Formula  Symmetry  System  Method  Remark  Result  measured
hexagonal La$_2$O$_3$  P$\bar{3}$m1  +1.5% biaxial strain in the (0001) plane  DFT (r2SCAN)  -  lowest optical phonon frequency at Γ (imaginary shown as negative) 102.2 1/cm; mean electronic dielectric constant ε$_∞$ 4.469; directionally averaged long-wavelength refractive index 2.114; optical anisotropy Δn (n$_e$ − n$_o$) -0.013  unstrained La2O3 (P-3m1): electronic permittivity = 4 (from refractive index squared), refractive index = 2
ordered Hf$_{0.5}$Zr$_{0.5}$O$_2$  P$\bar{4}$m2  -3% uniaxial strain along [001]  DFT (PBEsol)  -  lowest optical phonon frequency at Γ (imaginary shown as negative) 119.0 1/cm; mean electronic dielectric constant ε$_∞$ 5.439  -
LiBSe$_2$  P3m1  -  SevenNet-l3i5 (machine-learned potential)  -  lowest optical phonon frequency at Γ (imaginary shown as negative) 81.93 1/cm  -
CsPbCl$_2$I  Pmmm  -  PET-MAD-S 1.6 (machine-learned potential)  -  lowest optical phonon frequency at Γ (imaginary shown as negative) 11.03 1/cm  -
2H-CuInO2  P63/mmc  +1.6% biaxial strain in the (11-20) plane  PET-MAD-S 1.6+D3(BJ) (machine-learned potential)  -  lowest optical phonon frequency at Γ (imaginary shown as negative) 39.27 1/cm  -
ordered PbS$_{0.5}$Se$_{0.5}$  R$\bar{3}$m  -  DFT (LDA)  -  lowest optical phonon frequency at Γ (imaginary shown as negative) 56.17 1/cm  -
Ag$_6$InSn  P4/mmm  -  DFT (PBEsol)  -  lowest optical phonon frequency at Γ (imaginary shown as negative) 59.38 1/cm  -
HfNbTi$_2$O$_8$  P$\bar{4}$m2  -  SevenNet-l3i5 (machine-learned potential)  -  lowest optical phonon frequency at Γ (imaginary shown as negative) -104.5 1/cm  -
Sr2ZrTiO6  Fm-3m  -  DFT (LDA)  -  lowest optical phonon frequency at Γ (imaginary shown as negative) -156.1 1/cm; mean electronic dielectric constant ε$_∞$ 5.338; directionally averaged long-wavelength refractive index 2.311; optical anisotropy Δn (n$_e$ − n$_o$) 0.000  -
ordered RuGe$_{0.25}$Si$_{0.75}$  R3  -  PET-OMat-S (machine-learned potential)  -  lowest optical phonon frequency at Γ (imaginary shown as negative) 135.0 1/cm  -
MgFeO$_2$  R$\bar{3}$m  -  PET-OMat-S (machine-learned potential)  -  lowest optical phonon frequency at Γ (imaginary shown as negative) 187.3 1/cm  -
Co$_2$PdPtCu$_4$  P4mm  -  EAM (force field)  -  lowest optical phonon frequency at Γ (imaginary shown as negative) 52.33 1/cm  -
β-LiAlH$_4$  -  -  DFT (r2SCAN)  -  lowest optical phonon frequency at Γ (imaginary shown as negative) 135.2 1/cm  -
NiAs-type PtSn  P63/mmc  -2% uniaxial strain along [11-20]  MACE-MPA-0 (machine-learned potential)  -  lowest optical phonon frequency at Γ (imaginary shown as negative) 77.40 1/cm  -
CdZnO2  P-4m2  +2.4% biaxial strain in the (001) plane, other dimensions held  DFT (LDA)  -  lowest optical phonon frequency at Γ (imaginary shown as negative) 102.5 1/cm  -
wurtzite ZnS  P6$_3$mc  -  PET-OMat-S+D3(BJ) (machine-learned potential)  -  lowest optical phonon frequency at Γ (imaginary shown as negative) 68.64 1/cm  -
ordered Mg$_{0.75}$Zn$_{0.25}$O  Pmmm  -  DFT (PBEsol)  -  lowest optical phonon frequency at Γ (imaginary shown as negative) 150.6 1/cm; mean electronic dielectric constant ε$_∞$ 3.628  -
RuFeS$_4$  P2/m  -  WC  -  lowest optical phonon frequency at Γ (imaginary shown as negative) 180.4 1/cm  -
Mg$_3$Na$_2$P$_2$S  P4/mmm  -2.4% biaxial strain in the (001) plane, other dimensions held  SevenNet-0 (machine-learned potential)  -  lowest optical phonon frequency at Γ (imaginary shown as negative) 58.95 1/cm  -
Hf$_2$ZrV  Imm2  -  PET-OMat-S (machine-learned potential)  -  lowest optical phonon frequency at Γ (imaginary shown as negative) 69.76 1/cm  -
InSbSe$_3$  -  sheet  PET-OMat-S+D3(BJ) (machine-learned potential)  -  lowest optical phonon frequency at Γ (imaginary shown as negative) 33.04 1/cm  -
SnS2  -  sheet, +1.5% biaxial strain in its plane  PET-MAD-S 1.6 (machine-learned potential)  -  lowest optical phonon frequency at Γ (imaginary shown as negative) 189.5 1/cm  -
L10 NiFe  P4/mmm  at 6 GPa  PET-OMat-S (machine-learned potential)  -  lowest optical phonon frequency at Γ (imaginary shown as negative) 238.8 1/cm  -
gamma-CuBr  F-43m  +2% uniaxial strain along [111]  optB86b-vdW  -  lowest optical phonon frequency at Γ (imaginary shown as negative) 128.0 1/cm  -
Ba$_2$Mn$_2$As$_2$O  P6$_3$/mmc  -  DFT (PBEsol)  not the ground state  lowest optical phonon frequency at Γ (imaginary shown as negative) 41.78 1/cm  -
Ag$_2$VNbO$_6$  Fm$\bar{3}$m  -  DFT (PBEsol)  -  lowest optical phonon frequency at Γ (imaginary shown as negative) -325.2 1/cm  -
NiCoB$_2$  Pmn2$_1$  -  PET-OMat-S (machine-learned potential)  -  lowest optical phonon frequency at Γ (imaginary shown as negative) 187.1 1/cm  -
CdHg$_2$Zn$_3$Se$_6$  Cm  -  SevenNet-l3i5+D3(BJ) (machine-learned potential)  -  lowest optical phonon frequency at Γ (imaginary shown as negative) 15.94 1/cm  -
SnWTe$_8$  P422  on the lattice of TiWTe8  DFT (PBEsol)  -  lowest optical phonon frequency at Γ (imaginary shown as negative) -60.31 1/cm  -
SnPbTe$_2$  R$\bar{3}$m  -  MACE-MPA-0 (machine-learned potential)  -  lowest optical phonon frequency at Γ (imaginary shown as negative) 25.62 1/cm  -
NaGaBr4  Cmcm  -  PET-OMAD-S+D3(BJ) (machine-learned potential)  -  lowest optical phonon frequency at Γ (imaginary shown as negative) 11.96 1/cm  -
La2ScAlO6  R-3  -0.8% biaxial strain in the (0001) plane  DFT (PBEsol)  -  lowest optical phonon frequency at Γ (imaginary shown as negative) -46.91 1/cm; mean electronic dielectric constant ε$_∞$ 4.986; directionally averaged long-wavelength refractive index 2.233; optical anisotropy Δn (n$_e$ − n$_o$) -0.064  -